K<sub>4</sub>Na<sub>2</sub>AsBi (P-6m2) was studied in DFT-HSE06, where its lattice parameter a equals 5.544 angstrom, its unit-cell edge length c equals 10.89 angstrom, its ρ equals 2.786 g/cc and its nearest-neighbor distance averaged over all atoms equals 3.342 angstrom.
Ba2MgInAu4Zn4 (C2/m) was studied in DFT-HSE06, where its heat of formation equals -0.47 eV/atom.
Within r2SCAN+rVV10, NiAs-type titanium monoarsenide (under 4 GPa pressure) is found to have a mean atomic volume of 17.0 Å3/atom.
LaTiN<sub>2</sub> (P4/mmm) was studied in TM, where its density of states within about 0.2 eV of the Fermi energy equals 0.479 states/eV per atom and its average v<sub>F</sub> equals 2.844 10⁵ m/s.
Within HISS, Sr<sub>4</sub>ZnCdBi<sub>4</sub> (Cm) is found to have a m<sub>h</sub>* (harmonic average over directions) of 0.197 m₀ and a ΔH<sub>mix</sub> relative to Sr<sub>2</sub>CdBi<sub>2</sub> (Cmc21) and Sr<sub>2</sub>ZnBi<sub>2</sub> (Cmc21) of 2.364 meV per atom.
KInCl3 (R3) was studied in GLLB-SC, where its theoretical minimum vertical band gap equals 3.764 eV.
Within DFT-PBEsol, LaAuSn (P63mc) (-2% biaxial strain in the (0001) plane) (remark: doubtful: the average over energy may be far from the value at the Fermi level itself, and can even change the other way) is found to have a density of states within about 0.2 eV of the Fermi energy of 0.240 states/eV per atom.
Within RS-DDH, CaCu<sub>2</sub>SiS<sub>4</sub> (I-42m) (+1.6% [100] uniaxial strain, lateral dimensions fixed) is found to have a theoretical minimum vertical band gap of 3.345 eV.
Within DFT-r2SCAN, BeCdSi<sub>2</sub>P<sub>4</sub> (I-4) is found to have a C<sub>13</sub> of 65.82 GPa, a C<sub>33</sub> of 145.2 GPa, a C<sub>44</sub> of 71.50 GPa, a Poisson's ratio (Hill) of 0.243, a speed of sound (longitudinal, polycrystalline) of 7.072 km s⁻¹ and an aggregate shear-wave velocity V<sub>S</sub> of 4.121 km s⁻¹.
Y<sub>2</sub>RuAgC (P4/mmm) was studied in MACE-MPA-0 (machine-learned potential) (remark: without LO-TO splitting), where its ω<sub>max</sub>(Γ) equals 666 cm⁻¹.
Cs<sub>2</sub>MgTiTe<sub>4</sub> (I-42m) was studied in DFT-PBEsol (remark: doubtful), where its m<sub>h</sub>* (harmonic average over directions) equals 1.288 m₀.
Within WC, ruthenium monoboride (P-6m2) (biaxial ε<sub>∥</sub> = +2.4%, (11-20) plane) is found to have a theoretical bandgap of 0.00 eV.